amorphous oxide with a metal composition of In:Ga:Zn = 2:1:1, In atom (bonded to 6 O at 2.10 to 2.48 Å), pristine, quenched model 8 by r2SCAN with semicore states (remark: such values missed their lab check, which had only other elements; a learned potential made the glass) → quadrupole coupling C_Q of ¹¹⁵In 109 MHz
indium zinc oxide (amorphous, 1 In per 3 Zn), In atom (bonded to 5 O; 3.82 Å from the defect) at an O vacancy (charge +2; the missing O was bonded to 3 In and 1 Zn; nearest metals In at 2.0 Å, Zn at 2.3 Å, In at 2.4 Å, In at 2.7 Å and In at 3.5 Å) by r2SCAN (remark: such values missed their lab check, which had only other elements; a learned potential made the glass; includes a lasting rearrangement of the glass) → quadrupole coupling C_Q of ¹¹⁵In 286 MHz, field-gradient asymmetry η 0.43
amorphous oxide with a metal composition of In:Ga:Zn = 3:2:1, In atom (bonded to 6 O; 3.31 Å from the defect) at interstitial H (charge +1; as a hydroxyl; nearest metals Ga at 2.5 Å, In at 2.6 Å, In at 2.8 Å, In at 3.1 Å and In at 3.3 Å) by r2SCAN (remark: such values missed their lab check, which had only other elements; a learned potential made the glass; the sign means little, as η is near 1) → quadrupole coupling C_Q of ¹¹⁵In 228 MHz, field-gradient asymmetry η 1
indium zinc oxide (amorphous, 2 In per 1 Zn), In atom (bonded to 5 O; to 6 O without the defect; 3.44 Å from the defect) at interstitial H (charge +1; as a hydroxyl; nearest metals Zn at 2.4 Å, In at 2.6 Å, Zn at 2.8 Å, In at 2.9 Å and In at 2.9 Å) by HSE06 on r2SCAN geometries (remark: such values missed their lab check, which had only other elements; a learned potential made the glass) → quadrupole coupling C_Q of ¹¹⁵In -209 MHz
indium zinc oxide (amorphous, 5 In per 1 Zn), In atom (neighbours O at 2.06, 2.13, 2.27 and 2.30 Å; H at 1.82 Å; nearest metal Zn at 3.29 Å; 1.82 Å from the defect) at an O vacancy holding one H (charge -1; as H on metal; the missing O was bonded to 4 In; nearest metals In at 2.0 Å, In at 2.2 Å, In at 2.3 Å, In at 2.4 Å and Zn at 3.3 Å) by LAK on r2SCAN geometries (remark: such values missed their lab check, which had only other elements; a learned potential made the glass; it may ionize in a larger cell; metals trap two of the electrons, and in HSE06 such forms are almost never as stable as charge +1) → quadrupole coupling C_Q of ¹¹⁵In -319 MHz, field-gradient asymmetry η 0.27
amorphous oxide with a metal composition of In:Ga:Zn = 1:4:1, In atom (bonded to 5 O at 2.08 to 2.20 Å), pristine, quenched model 3 by r2SCAN with semicore states (remark: such values missed their lab check, which had only other elements; a learned potential made the glass) → quadrupole coupling C_Q of ¹¹⁵In 263 MHz
amorphous oxide with a metal composition of In:Ga:Zn = 10:1:1, In atom (bonded to 5 O; 2.82 Å from the defect) at an O vacancy (charge 0; the missing O was bonded to 3 In and 1 Ga; nearest metals Ga at 1.5 Å, In at 2.2 Å, In at 2.2 Å, In at 2.8 Å and In at 3.6 Å) by LAK on r2SCAN geometries (remark: such values missed their lab check, which had only other elements; a learned potential made the glass; the structure isn't a minimum in HSE06; includes a lasting rearrangement of the glass; the sign means little, as η is near 1) → quadrupole coupling C_Q of ¹¹⁵In 196 MHz
amorphous oxide with a metal composition of In:Ga:Zn = 2:1:3, In atom (bonded to 6 O; 2.46 Å from the defect) at interstitial H (charge -1; as a hydroxyl; nearest metals In at 2.3 Å, In at 2.5 Å, Zn at 2.5 Å, Zn at 2.6 Å and Zn at 2.7 Å) by HSE06 on r2SCAN geometries (remark: such values missed their lab check, which had only other elements; a learned potential made the glass; metals trap two of the electrons, and in HSE06 such forms are almost never as stable as charge +1) → quadrupole coupling C_Q of ¹¹⁵In -229 MHz